When a (112)-oriented surface of Ti2Pt2GaSb (I-42d, no. 122) (Ti-terminated, with Ti and 2 Pt beneath and, on the other side, GaSb-terminated, with 2 Pt beneath) is calculated with r2SCAN meta-GGA, the average surface energy is 1.58 J/m^2 and the average tensile surface stress (τ_11 + τ_22)/2 is 0.1 N/m.
We ran r2SCAN meta-GGA on a (201)-oriented surface of Pr3SbO7 (Cmcm, no. 63) (terminated by O (out of PrO2), with O (out of PrO2), PrSbO (out of PrSbO2) and PrO2 beneath and, on the other side, terminated by O (out of PrSbO2), with PrO (out of PrO2), O, PrO (out of PrO2) and PrSbO2 beneath) and found that its average surface energy is 1.37 J/m^2, its occupied surface-state level above the bulk VBM is 0.77 eV, its depth of empty surface states below the conduction band minimum is 0.14 eV and its average tensile surface stress (τ_11 + τ_22)/2 is 0.2 N/m.
We ran r2SCAN meta-GGA on a (10-10)-oriented surface of LaNi2Rh3 (P6/mmm, no. 191) (LaRh-terminated, with Ni beneath and, on the other side, Ni-terminated, with 2 Rh beneath) and found that its average surface energy is 2.00 J/m^2 and its average tensile surface stress (τ_11 + τ_22)/2 is 1.3 N/m.
We ran r2SCAN meta-GGA on the (001) surface of Cu2HgGeTe2S2 (Fmm2) (ending in half a plane of Cu over 2 S and, on the other side, ending in half a plane of Cu over 2 Te) and found that its average surface energy is 0.33 J/m^2 and its average tensile surface stress (τ_11 + τ_22)/2 is -0.2 N/m.